DFT results

[TASK] a-HfO2/a-InGa3Zn2O8 interface with a nearby oxygen vacancy, interface 1, depth 0.7 Å into a-InGa3Zn2O8, CN(Ga) = 1, CN(Hf) = 1, CN(Zn) = 1 (remark: one site in one model; one charge is only metastable; the glass itself may hold the carrier; a nearby site is lower; a lower state of another sort isn't counted; includes a wider rearrangement of the stack; not converged with the cell's size; a lower structure may be missing; the same calculation in HSE06 missed its lab check): (+2/+1) charge transition level above the VBM of amorphous InGa3Zn2O8 = 3.13 eV
[RPBE//r2SCAN+rVV10] amorphous SiO2 with 4.1 OH per nm², etch step (*O)3Si(OH) + HF(g) + MeOH(g) → (*O)3SiF + CH3OH(g) + H2O(g) (HF replacing OH, with MeOH as the proton's relay), at a site where one Si atom starts bonded to O at 1.59, O at 1.61, O at 1.64, O at 1.65 Å, 1.45 nm² cell (remark: not checked against measurements; one patch of a glass that a learned potential made; one site of one small amorphous model; the surface is metastable, as it has a lower form): co-adsorption energy of both molecules before reaction (negative if bound) = -0.81 eV, net reaction energy including product desorption, relative to the separated reactants = -0.19 eV, reaction energy from the separated reactants to the separated products, at the best site found = -0.33 eV, E(adsorbed products) − E(separated reactants) = -0.25 eV
[rev-vdW-DF2] reaction Ir(Cp)* + O* → Ir* + cyclo[CH(O)CHCHCHCH]* on Ir(211) (remark: this method puts whole depositions too far uphill): reaction energy with each species adsorbed separately = 0.86 eV
[RPBE] CoSi2 [Fm-3m], fluorite-type structure, in shear on (001) along [110], other stresses relaxed (remark: past the first instability in r2SCAN): Cauchy shear stress at 31.5% shear strain = 21.8 GPa, Cauchy shear stress at 35% shear strain = 22.7 GPa, Cauchy shear stress at 38.5% shear strain = 22.6 GPa, Cauchy shear stress at 42% shear strain = 21.4 GPa
[PBE0-D3(BJ)] the gas-phase reaction Si(OH)(OtBu)3 → Si(OH)(OtBu)2 + OtBu: length of the Si-O bond to the dissociating ligand before dissociation = 1.624 Å, cumulative Wiberg-Mayer bond order of the leaving ligand to the remaining fragment = 0.79, relaxed force constant of the dissociating bond = 487 N/m, sum of Bader atomic charges over the leaving ligand in the reactant = -0.82 e, unrelaxed electronic dissociation energy = 521 kJ mol⁻¹
[HSE06 on r2SCAN geometries] amorphous Ga-Zn-O with Ga:Zn = 2:1, Zn atom (neighbours O at 1.92, 1.98 and 2.08 Å; H at 1.75 Å; nearest metal Zn at 2.95 Å; 1.75 Å from the defect) at an O vacancy holding one H (charge -1; as H on metal; the missing O was bonded to 2 Ga and 2 Zn; nearest metals Ga at 1.1 Å, Ga at 1.7 Å, Zn at 2.5 Å, Ga at 3.2 Å and Zn at 3.4 Å) (remark: such values missed their lab check; a learned potential made the glass; metals trap two of the electrons, and in HSE06 such forms are almost never as stable as charge +1; includes a lasting rearrangement of the glass): ⁶⁷Zn NQCC (C_Q) = -21.7 MHz, electric-field-gradient (EFG) asymmetry η = 0.78
[PBEsol (partly with r2SCAN force constants) + T-matrix and Boltzmann transport] rhombohedral ZnInGaO4 [R3m, no. 160], tin substitutional on indium, ordered structure, +1 charge state, defect concentration 1×10²⁰ cm⁻³, electron-phonon scattering neglected (remark: the same calculation in r2SCAN missed its lab check on dopants that give free carriers; the defect's scattering is probably a little low; the real, disordered material conducts heat much less well): avg. phonon-defect relaxation rate 1/τ_def (f = 0.5 THz) = 0.0035 ns⁻¹, avg. phonon-defect relaxation rate 1/τ_def (f = 1 THz) = 0.046 ns⁻¹, avg. phonon-defect relaxation rate 1/τ_def (f = 1.5 THz) = 0.19 ns⁻¹, avg. phonon-defect relaxation rate 1/τ_def (f = 2 THz) = 0.53 ns⁻¹, avg. phonon-defect relaxation rate 1/τ_def (f = 3 THz) = 15 ns⁻¹, avg. phonon-defect relaxation rate 1/τ_def (f = 4 THz) = 15 ns⁻¹
[DFT-PBEsol] trigonal Ta2N [P-3m1, no. 164], randomly distributed H_N substitutional defects, N-site fraction 9%, overall site fraction 3.0/100: minimum interatomic distance r_min for H-H pairs = 2.92 Å, closest H···N contact = 3.02 Å, closest H···Ta contact = 2.11 Å, minimum interatomic distance r_min for N-N pairs = 3.03 Å, closest N···Ta contact = 2.13 Å, minimum interatomic distance r_min for Ta-Ta pairs = 2.93 Å
[PBE0-D3(BJ)//ωB97X-D3(BJ)] dissociative electron attachment to gas-phase WO(NH2) yielding W(NH2)⁻ + O (remark: not checked against measurements): 0 K thermochemical limit for the reaction = 6.83 eV
[a collision-limit estimate on ωB97M-V//PBE0-D3(BJ)] gas-phase reaction InMe(NMe2)2 → InMe(NMe2) + NMe2 (remark: not checked against measurements): log10 of the upper-bound first-order rate constant (s⁻¹) in the high-pressure limit at 200 °C = -7.6, log10 of the upper-bound first-order rate constant (s⁻¹) in the high-pressure limit at 300 °C = -2.9, log10 of the upper-bound first-order rate constant (s⁻¹) in the high-pressure limit at 400 °C = 0.4
[ωB97M-V//ωB97X-D3(BJ)] vapor-phase conversion of MoO2Cl2 and Al(CH3)3 into MoO2(CH3)Cl and Al(CH3)2Cl by exchange of ligands: Eckart tunneling correction factor for the highest transition state at 100 °C = 1, Eckart tunneling correction factor for the highest transition state at 200 °C = 1, Eckart tunneling correction factor for the highest transition state at 300 °C = 1, Eckart tunneling correction factor for the highest transition state at 400 °C = 1
[BEEF-vdW on rev-vdW-DF2 geometries] bare anatase TiO2(101) slab, ordered monolayer of the carboxylic acid C11H5F17O2 (R-COOH → RCOO* + H*, R = 1H,1H,2H,2H-perfluorodecyl, H* on a surface anion), coverage 2.07 molecules nm⁻², 2 per surface cell (remark: not checked against measurements): reaction energy per molecule relative to the uncoated surface and gas-phase molecules (negative = favorable) = -1.71 eV
[PBEsol on rescaled r2SCAN geometries] Ta [Im-3m], free-standing 0.66 nm thick (100) film, 4 atomic layers: density of states at the Fermi level = 1.33 states/(eV atom)
[r2SCAN + a Boltzmann size-effect model] θ-TaN [P-6m2, no. 187], (10-11) surface orientation, [-12-10] transport direction, no grain boundaries, purely diffuse surface scattering (remark: not checked against measurements; its bulk resistivity comes from a calculation that missed its lab check): resistivity at 295 K for a film thickness of 5 nm = 173 micro-ohm cm, resistivity at 295 K for a film thickness of 10 nm = 111 micro-ohm cm, resistivity at 295 K for a film thickness of 20 nm = 74.7 micro-ohm cm
[transition-state theory on ωB97M-V//r2SCAN+rVV10] Si(001)-(2×1):H, reaction SiCl2(g) + H* → SiHCl2* (insertion in a surface bond) at a surface Ge atom next to Ge, 2.36 nm² simulation cell (remark: not checked against measurements): log10 of the rate constant in s⁻¹ from the adsorbed state at 800 °C = 9.1, log10 of the rate constant in s⁻¹ from the adsorbed state at 1000 °C = 9.7
[LAK on r2SCAN geometries] amorphous 4:1:1 indium-gallium-zinc oxide, O atom (bonded to 2 In and 2 Zn; 3.40 Å from the defect) at interstitial H (charge -1; as a hydroxyl; nearest metals Zn at 2.3 Å, Ga at 2.5 Å, In at 2.5 Å, Zn at 2.7 Å and Ga at 2.8 Å) (remark: such values missed their lab check; a learned potential made the glass; it may ionize in a larger cell; metals trap two of the electrons, and in HSE06 such forms are almost never as stable as charge +1): ¹⁷O C_Q = 1.24 MHz